First-principles data

Q: What does DFT-PBE give for FeInO3 (R32)?
A: The electron band mass is 1.58 m_0.

Task: estimate the TPSS result for BaNi2P2O8 (R-3) (remark: doubtful).
Answer: electron band mass 9.07 m_0

Q: What does WC give for AlYN2 (C2/m)?
A: The electron band mass is 0.32 m_0.

Q: What does DFT-PBEsol give for Ca2K3SbO6 (Fddd) (+3.38% shear strain between [001] and [010])?
A: The electron band mass is 0.44 m_0.

Q: What does DFT-r2SCAN give for rock-salt BaSe (Fm-3m)?
A: The electron band mass is 0.41 m_0.

In the lab, HgSe (F-43m) shows an electron mass of 0.03 m_e (density-of-states).
Task: estimate the PBEsol+D3(BJ) result for cinnabar-type mercury(II) selenide.
Answer: electron band mass 1.47 m_0

Q: What does PBEsol+D3(BJ) give for orthorhombic SiSe2 (Ibam) (+3% biaxial strain in the (100) plane, other dimensions held)?
A: The electron band mass is 0.77 m_0.

Q: What does GLLB-SC give for ZnCd3Te2Se2 (Cmm2) (+1.5% uniaxial strain along [010])?
A: The electron band mass is 0.10 m_0.